Simulation summary

* tin disulfide (R-3m, #166), Ca at the Sn position (site 2 of 2), 1-in-12 replacement: HSE06+D3(BJ) (remark: doubtful: the cell, or its vacuum, may be too small for this result) calculated largest Eg near the Fermi energy 0.851 eV, calculated E_LUMO − E_HOMO 0.810 eV, largest single-site spin moment (m_max) 0.390 μ_B; vs observed: undoped SnS2 (P-3m1): band gap 2.17 eV
* Ti3Ni4 (R-3, #148), Y at the Ti position, 1-in-12 replacement: PET-OMat-S (machine-learned potential) ΔE_sub 0.56 eV